Simulation summary

freestanding Hf₀.₅Zr₀.₅O₂ membrane with (112) faces and 8 cation layers, derived from the tetragonal P42/nmc polymorph, indexed on a 3.6 × 3.6 × 5.2 Å cell, Hf and Zr in alternate planes, in-plane lattice relaxed, with areas as cut, bare
functional: HSE06 on r²SCAN+rVV10 geometries
remark: not checked against measurements
relative energy of the parent bulk polymorph, referenced to bulk monoclinic P21/c: 124.8 meV per cation

unsupported (010) nanosheet comprising 2 cationic layers of orthorhombic Pca21-HfO₂, polar axis ∥ c, surface O-to-F exchange (2 F per O) at a coverage of 2 exchanged O per 26 Å² on each face
functional: PBEsol on r²SCAN+rVV10 geometries
remark: not checked against measurements
relative energy of the parent bulk polymorph, referenced to bulk monoclinic P21/c: 60.0 meV per cation

freestanding ZrO₂ membrane with (001) faces and 4 cation layers, derived from the tetragonal P42/nmc polymorph, top and bottom surfaces each with 2 H₂O added per 26 Å², Miller indices of the 3.6 × 3.6 × 5.2 Å cell
functional: HSE06 on r²SCAN+rVV10 geometries
remark: not checked against measurements
relative energy of the parent bulk polymorph, referenced to bulk monoclinic P21/c: 95.3 meV per cation